We ran r2SCAN+rVV10 with HSE06 band edges on Co on Sb's site in BiSbTe3 in P2/m (an ordered alloy) (remark: this method missed its lab check) and found that its highest stable charge is 0.00 e.

When a free-standing 0.78 nm thick (111) film of OsAl in Pm-3m (9-layer slab, Al-terminated on both sides) is calculated with DFT-r2SCAN, the density of states at the Fermi level is 0.873 states/(eV atom).

We ran optB88-vdW//rev-vdW-DF2 on the SiH₂I₂* → SiHI₂* + H* step on Ni-terminated δ-Ni₂Si(100), indexed with b < a < c, at an Cl precoverage of 5.7 nm⁻² (A = 1.05 nm²) (remark: the same calculation in rev-vdW-DF2 missed its lab check on clean surfaces' barriers) and found that its reverse activation barrier from the separately adsorbed products is 0.78 eV, its energy of the transition state relative to the gas-phase reactant is -1.18 eV and its energy of the transition state less that on the clean surface, both relative to the gas is 1.10 eV.

We ran r2SCAN+rVV10 on the band of the bend of OH bonded to two Hf (mixed with the antisymmetric Hf-O stretch of O bonded to two Hf; the 4th highest in wavenumber of 5 such; one mode per cell) at the reacting site before the step O-HfCl3* + H2O → O-HfCl2(OH)* + HCl (earlier: HfCl4 binds at O-H and loses Cl as HCl) on amorphous HfO₂ slab bearing 6.7 OH per square nanometer of surface (simulation cell of 1.2 nm²) (remark: not checked against measurements; one small patch, and a learned potential made the glass) and found that its infrared intensity (per cell, field normal to the surface) is 73 km/mol.

We ran r2SCAN+rVV10 on the reaction In(tfac)* + F* + Htfac(g) → In(tfac)2* + HF(g) (tfac = trifluoroacetylacetonate) at a top In atom (originally bonded to 3 O and 3 F) on fluorine-terminated bixbyite-type In₂O₃(111) with a F surface density of 3.4 nm⁻² (cell area 1.78 nm²) (remark: not checked against measurements; a state may be metastable) and found that its reaction energy of the ligand's uptake is 0.42 eV.

We ran HISS on an O vacancy near the interface of orthorhombic Hf0.5Zr0.5O2(100) on amorphous SiO2 (1.8 Å into the orthorhombic Hf0.5Zr0.5O2 from interface 1) (remark: one site in one model; one charge is only metastable; the defect moves or rebonds away from this site; the same calculation in HSE06 missed its lab check) and found that its transition level above valence band of orthorhombic Hf0.5Zr0.5O2 (+2/+1) is 6.71 eV.

When a Ni monomer on bare RuO₂(110) is calculated with r2SCAN+rVV10 (remark: this method missed its lab check on barriers; the slab's magnetism may be an artefact), the hopping diffusion barrier in the easiest direction is 0.326 eV.

We ran r2SCAN on r2SCAN+rVV10 geometries on a free-standing ZrO₂ slab (parent phase: monoclinic P21/c, orientation: (111), cation layers: 6) (no adsorbates, 1 Ti_Zr per 49 Å² supercell, dopants in the second cation plane) (remark: the same calculation in r2SCAN+rVV10 missed its lab check) and found that its segregation energy from the film's middle (negative if favorable) is -0.161 eV per Ti.